DFT results

| compound | space group | functional | result |
|---|---|---|---|
| CsBaInThTe5 | Cmc21 | r²SCAN+rVV10 | energy above the lowest-energy combination of other phases 38 meV/atom |
| RbAgS | P63/mmc | r²SCAN+rVV10 | energy above the lowest-energy combination of other phases -8 meV/atom |
| Cs2Ti2O5 | R32 | r²SCAN | energy above the lowest-energy combination of other phases 30 meV/atom |
| K2(NH3)H2 | P-1 | PBE | energy above the lowest-energy combination of other phases 13 meV/atom |
| TiMn2Ge2 | I4/mmm | r²SCAN | energy above the lowest-energy combination of other phases 191 meV/atom |
| Na2H(BH4) | Pc | r²SCAN | energy above the lowest-energy combination of other phases 34 meV/atom |
| Ce2W9O27 | Pmmm | r²SCAN | energy above the lowest-energy combination of other phases 11 meV/atom; N(EF) 0.17 per eV per atom |
| Be2(PO4)F | P21 | r²SCAN | energy above the lowest-energy combination of other phases 11 meV/atom |
| BiCoO3 | Pbcm | r²SCAN+U | energy above the lowest-energy combination of other phases 56 meV/atom |
| Zr2ON2 | Fddd | r²SCAN | energy above the lowest-energy combination of other phases 185 meV/atom |
| Pa8Ni6In | R-3 | r²SCAN | energy above the lowest-energy combination of other phases 49 meV/atom; N(EF) 1.19 per eV per atom |
| KPbFe2O3F3 | Pc | r²SCAN+U | energy above the lowest-energy combination of other phases 46 meV/atom |